[PET-OMat-S (machine-learned potential)] CaAl2O4 [P2_1/m], scandium substituting for calcium (Sc_Ca), 1-in-4 replacement: substitutional energy = 1.4 eV